[BEEF-vdW on rescaled rev-vdW-DF2 geometries] substitutional C at the Ir site 3.5 Å below the Si-terminated IrSi(011) surface, lattice constants ordered b < a < c, carbon displaced from the site upon relaxation (remark: the same calculation in rev-vdW-DF2 missed its lab check on pure metals; a whole plane shifted sideways, so it may depend on the slab's size): C-on-Ir formation energy E_form (chemical potentials: gas-phase CH4 − 2 H2 for C, elemental solid for Ir) = 4.29 eV
[rev-vdW-DF2] Ru/Si-terminated CsCl-type RuSi(110) with one Ru atom replaced by In at a depth of 2.2 Å (remark: this method missed its lab check on pure metals): substitutional incorporation energy (In source: gaseous InH3 minus 3/2 H2, Ru sink: crystalline Ru) = 1.25 eV, impurity segregation energy, E(this site) − E(same site type 4.2 Å deep) = -0.97 eV
[rev-vdW-DF2] single Al-for-Ti substitution 4.6 Å deep in the Si/Ti-terminated C54-TiSi2(131) slab, indexed with a < b < c (remark: this method missed its lab check on pure metals): substitution energy of Al for Ti relative to bulk Al and bulk Ti = 2.68 eV
[RPBE on rescaled rev-vdW-DF2 geometries] substitutional Ti at a lattice site 0.8 Å below the stepped Ru(10-15) surface (remark: the same calculation in rev-vdW-DF2 missed its lab check on pure metals): substitution energy of Ti for Ru relative to bulk Ti and bulk Ru = -1.51 eV, impurity segregation energy, E(this site) − E(same site type 3.9 Å deep) = -0.34 eV
[RPBE on rescaled rev-vdW-DF2 geometries] B incorporated at one Si lattice site in the surface plane of NiSi(010) with mixed Ni–Si termination, indices refer to a cell with b < a < c (remark: the same calculation in rev-vdW-DF2 missed its lab check on pure metals; run without spin, though it may be magnetic): substitutional incorporation energy (B source: gaseous BH3 minus 3/2 H2, Si sink: crystalline Si) = 0.01 eV, impurity segregation energy, E(this site) − E(same site type 5.0 Å deep) = -0.37 eV
[rev-vdW-DF2] W(100) with one W atom 3.1 Å below the surface replaced by Ag (remark: this method missed its lab check on pure metals): substitution energy of Ag for W relative to bulk Ag and bulk W = 2.52 eV, impurity segregation energy, E(this site) − E(same site type 4.6 Å deep) = -0.01 eV
[rev-vdW-DF2] substitutional Zr on one Si site 2.5 Å below the Si-terminated (112) surface of tetragonal MoSi2 (remark: this method missed its lab check on pure metals): substitution energy of Zr for Si relative to bulk Zr and bulk Si = 1.00 eV, impurity segregation energy, E(this site) − E(same site type 4.4 Å deep) = -0.22 eV
[r2SCAN+rVV10 on rescaled rev-vdW-DF2 geometries] Mg in place of one Pt atom 4.0 Å below the Si-terminated PtSi(011) surface, axes b < a < c (remark: the same calculation in rev-vdW-DF2 missed its lab check on pure metals): substitution energy of Mg for Pt relative to bulk Mg and bulk Pt = 1.76 eV
[r2SCAN+rVV10 on rescaled rev-vdW-DF2 geometries] As incorporated at one Si lattice site in the surface plane of CoSi(100) with mixed Co–Si termination (remark: the same calculation in rev-vdW-DF2 missed its lab check on pure metals; the slab may have a lower magnetic state; the clean slab may be magnetic): substitutional incorporation energy (As source: gaseous AsH3 minus 3/2 H2, Si sink: crystalline Si) = -0.71 eV
[r2SCAN+rVV10 on rescaled rev-vdW-DF2 geometries] single Ti-on-Si antisite defect 2.6 Å under the Ti5Si3(0001) surface with Si/Ti termination (remark: the same calculation in rev-vdW-DF2 missed its lab check on pure metals; the slab may have a lower magnetic state): substitution energy of Ti for Si relative to bulk Ti and bulk Si = 2.91 eV, impurity segregation energy, E(this site) − E(same site type 5.1 Å deep) = -0.33 eV
[r2SCAN+rVV10 on rescaled rev-vdW-DF2 geometries] Rh(100) with one top-layer Rh atom replaced by In (remark: the same calculation in rev-vdW-DF2 missed its lab check on pure metals): substitutional incorporation energy (In source: gaseous InH3 minus 3/2 H2, Rh sink: crystalline Rh) = -3.96 eV, impurity segregation energy, E(this site) − E(same site type 3.7 Å deep) = -1.58 eV
[r2SCAN+rVV10 on rescaled rev-vdW-DF2 geometries] substitutional F at the Si site 0.4 Å below the Sc-terminated ScSi(010) surface, axes c < a < b, F relaxes off the site (remark: the same calculation in rev-vdW-DF2 missed its lab check on pure metals; run without spin, though it may be magnetic): substitution energy ΔE_sub (F source: HF gas minus 0.5 H2, Si sink: solid Si) = -0.90 eV, impurity segregation energy, E(this site) − E(same site type 5.4 Å deep) = -1.07 eV
[r2SCAN+rVV10 on rescaled rev-vdW-DF2 geometries] substitutional F at a top-layer Si site of the Si-terminated TaSi2(10-12) surface, structural relaxation displaces fluorine from the site (remark: the same calculation in rev-vdW-DF2 missed its lab check on pure metals): substitution energy ΔE_sub (F source: HF gas minus 0.5 H2, Si sink: solid Si) = -0.63 eV, impurity segregation energy, E(this site) − E(same site type 4.2 Å deep) = -3.65 eV
[r2SCAN+rVV10 on rescaled rev-vdW-DF2 geometries] Ag_Si defect 4.2 Å beneath the Si-terminated MnP-type RhSi(011) surface, indices refer to a cell with b < a < c (remark: the same calculation in rev-vdW-DF2 missed its lab check on pure metals): substitution energy of Ag for Si relative to bulk Ag and bulk Si = 3.67 eV
[rev-vdW-DF2] one Ta-for-Si substitution 1.5 Å deep in CoSi2(111) with Si termination (remark: this method missed its lab check on pure metals; the thin clean slab is slightly more stable with its upper planes slid): substitution energy of Ta for Si relative to bulk Ta and bulk Si = 0.51 eV, impurity segregation energy, E(this site) − E(same site type 6.1 Å deep) = 0.00 eV
[rev-vdW-DF2] Ir in place of one Sc atom 2.6 Å below the Al/Sc-terminated Al3Sc(111) surface (remark: this method missed its lab check on pure metals): substitution energy of Ir for Sc relative to bulk Ir and bulk Sc = 0.77 eV, impurity segregation energy, E(this site) − E(same site type 4.9 Å deep) = -0.62 eV